DFT results

r²SCAN predicts that Y3RhIr2Zn2Sn (Amm2) has a ħω_p of 3.03 eV, an rms band velocity at the Fermi level of 3.24 ×10⁵ m/s, an electrical resistivity times electron MFP of 19.2 ×10⁻¹⁶ Ω m², a minimum unscreened plasma frequency of 2.66 eV, a maximum plasma energy ħω_p of 3.46 eV and a resistivity scaling figure of merit ρλ for the best axis of 13.6 ×10⁻¹⁶ Ω m². r²SCAN predicts that Cu2GaSeS2 (Cc) has a ħω_p of 2.62 eV, an rms band velocity at the Fermi level of 3.27 ×10⁵ m/s, an electrical resistivity times electron MFP of 25.1 ×10⁻¹⁶ Ω m², a minimum unscreened plasma frequency of 2.23 eV, a maximum plasma energy ħω_p of 3.09 eV and a resistivity scaling figure of merit ρλ for the best axis of 18.1 ×10⁻¹⁶ Ω m². r²SCAN gives Ho2Pd2In (P4/mbm) a ħω_p of 3.75 eV, an rms band velocity at the Fermi level of 4.94 ×10⁵ m/s, an electrical resistivity times electron MFP of 19.0 ×10⁻¹⁶ Ω m², a minimum unscreened plasma frequency of 3.33 eV, a maximum plasma energy ħω_p of 4.48 eV and a resistivity scaling figure of merit ρλ for the best axis of 14.7 ×10⁻¹⁶ Ω m². r²SCAN gives Mn3Fe (P4/mmm) a ħω_p of 3.34 eV, an rms band velocity at the Fermi level of 3.60 ×10⁵ m/s, an electrical resistivity times electron MFP of 17.0 ×10⁻¹⁶ Ω m², a minimum unscreened plasma frequency of 3.09 eV, a maximum plasma energy ħω_p of 3.79 eV and a resistivity scaling figure of merit ρλ for the best axis of 13.1 ×10⁻¹⁶ Ω m².